tetragonal La₂MnPt₉ [P4/mmm, tetragonal] / r2SCAN / mean Bader basin volume (La): 16.6 Å³ / mean Bader basin volume (Mn): 9.9 Å³ / mean Bader basin volume (Pt): 18.6 Å³
cubic PdAgAuIn [F-43m, cubic] / r2SCAN / mean Bader basin volume (Pd): 17.8 Å³ / mean Bader basin volume (Ag): 16.1 Å³ / mean Bader basin volume (Au): 20.2 Å³ / mean Bader basin volume (In): 15.8 Å³
Cu2HfIn [P63/mmc] / r2SCAN / mean Bader basin volume (Cu): 15.4 Å³ / mean Bader basin volume (Hf): 15.0 Å³ / mean Bader basin volume (In): 19.7 Å³
tetragonal Cs₂NpO₄ (cesium neptunate) [I4/mmm, tetragonal] / r2SCAN+U / mean Bader basin volume (Cs): 34.2 Å³ / mean Bader basin volume (Np): 14.0 Å³ / mean Bader basin volume (O): 15.2 Å³
monoclinic CsTlPuSe₃ [P2₁/m, monoclinic] / r2SCAN+rVV10 / mean Bader basin volume (Cs): 38.1 Å³ / mean Bader basin volume (Tl): 32.1 Å³ / mean Bader basin volume (Pu): 20.6 Å³ / mean Bader basin volume (Se): 35.5 Å³
Ba2Pt5Au5 [Pmmm] / r2SCAN / mean Bader basin volume (Ba): 23.4 Å³ / mean Bader basin volume (Pt): 20.6 Å³ / mean Bader basin volume (Au): 19.5 Å³
orthorhombic MnRh₆Ga₅ [Cmmm, orthorhombic] / r2SCAN / mean Bader basin volume (Mn): 10.0 Å³ / mean Bader basin volume (Rh): 16.4 Å³ / mean Bader basin volume (Ga): 10.9 Å³
KLaP2S6 [P21/c] / r2SCAN / mean Bader basin volume (K): 21.6 Å³ / mean Bader basin volume (La): 21.1 Å³ / mean Bader basin volume (P): 10.7 Å³ / mean Bader basin volume (S): 30.6 Å³
trigonal Y₃SeBr₇ [P3m1, trigonal] / r2SCAN+rVV10 / mean Bader basin volume (Y): 14.9 Å³ / mean Bader basin volume (Se): 39.0 Å³ / mean Bader basin volume (Br): 39.5 Å³
hexagonal BaGaSi [P-6m2, hexagonal] / r2SCAN / mean Bader basin volume (Ba): 28.8 Å³ / mean Bader basin volume (Ga): 23.9 Å³ / mean Bader basin volume (Si): 27.6 Å³
Na4Ca2TiP4 [Cc] / r2SCAN / mean Bader basin volume (Na): 10.7 Å³ / mean Bader basin volume (Ca): 14.8 Å³ / mean Bader basin volume (Ti): 10.8 Å³ / mean Bader basin volume (P): 44.1 Å³
tetragonal Sc₃MnZn₂ [P4/mmm, tetragonal] / r2SCAN / mean Bader basin volume (Sc): 12.6 Å³ / mean Bader basin volume (Mn): 25.4 Å³ / mean Bader basin volume (Zn): 24.8 Å³